Simulation summary

wurtzite AlN, O_N-Si_Al complex, charge -1, spin 1/2, about Cs symmetry, nucleus: Al with 1 O at 1.82 Å and 3 N at 1.90 to 1.98 Å, 2.87 Å from the atom with the most spin, mean of 2 alike; HSE06 hybrid DFT (remark: the isotropic part lacks core polarization); ²⁷Al Fermi contact coupling A_iso 77.2 MHz; axial part b of the aluminum-27 hyperfine interaction (A∥ = A_iso + 2b) 10.6 MHz